Simulation summary

Li₄FeTaO₆ (C2, #5)
functional: HSE06
sizes of the largest moments within atomic spheres (Fe): 4.02 μB
sizes of the largest moments within atomic spheres (O): 0.12 μB

Sc₄Zn₃Al (R3̄m, #166)
functional: r2SCAN
elastic constant (C11): 170 GPa
elastic constant (C12): 48.2 GPa
elastic constant (C13): 27.3 GPa
elastic constant (C33): 192 GPa
elastic constant (C44): 44.9 GPa
elastic constant (C14): -25.9 GPa

Pt₂Au₂Zn₃ (C2/m, #12)
functional: r2SCAN
mean Bader charge (Pt): -0.57 e
mean Bader charge (Au): -0.41 e
mean Bader charge (Zn): 0.66 e

Ba₃Au₄P₂ (C2/m, #12)
functional: r2SCAN+rVV10
unscreened plasma energy of free electrons: 3.36 eV
least unscreened plasma energy over polarisations: 0.68 eV
lowest plasmon: 11.08 eV
sunlight absorbed by an opaque piece: 59 %
daylight through a 10 nm film: 35 %
width of hyperbolic range: 0.76 eV

Y3InO (Pm-3m)
functional: r2SCAN
volume: 21.7 Å³ per atom

Zr₃Cu₄Ga₂ (C2/m, #12)
functional: r2SCAN
permittivity at 633 nm (ε1): -1.9
permittivity at 633 nm (ε2): 16

Rb₃Y₃TiS₈ (R3̄m, #166)
functional: r2SCAN+rVV10 shifted to the HSE06 gap
calculated onset above band gap: 0.11 eV
onset of direct absorption at 10 per μm: 2.71 eV
direct absorption at 589 nm: 0.00 per μm
efficiency of an ideal solar cell 0.5 μm thick by direct absorption: 14.8 %

TeAt (C2/m, #12)
functional: r2SCAN+rVV10
calculated least direct gap: 0.73 eV
calculated band gap with spin-orbit coupling: 0.10 eV
calculated least direct gap with spin-orbit coupling: 0.36 eV